{"compound": "non-crystalline Al2O3 with 7.2 surface OH groups per square nanometer", "system": "1-octanethiol adsorbed, 2.22 nm² supercell", "method": "transition-state theory on ωB97M-V//r2SCAN+rVV10", "remark": "not checked against measurements; one patch of a glass that a learned potential made; the slab has a lower form", "Arrhenius activation energy of molecular desorption (250 °C) [eV]": 1.26, "log10 of the rate constant of molecular desorption in s⁻¹ (150 °C)": 4.4, "log10 of the rate constant of molecular desorption in s⁻¹ (250 °C)": 7.3, "log10 of the rate constant of molecular desorption in s⁻¹ (350 °C)": 9.2, "log10 of the rate constant of molecular desorption in s⁻¹ (450 °C)": 10.6}
{"compound": "non-crystalline SiO2 with 4.1 surface OH groups per square nanometer", "system": "bis(cyclopentadienyl)ruthenium adsorbed, 1.45 nm² supercell", "method": "transition-state theory on rev-vdW-DF2//r2SCAN+rVV10", "remark": "not checked against measurements; one patch of a glass that a learned potential made; the slab has a lower form", "Arrhenius activation energy of molecular desorption (250 °C) [eV]": 0.80, "log10 of the rate constant of molecular desorption in s⁻¹ (150 °C)": 7.1, "log10 of the rate constant of molecular desorption in s⁻¹ (250 °C)": 8.9, "log10 of the rate constant of molecular desorption in s⁻¹ (350 °C)": 10.1, "log10 of the rate constant of molecular desorption in s⁻¹ (450 °C)": 11.0}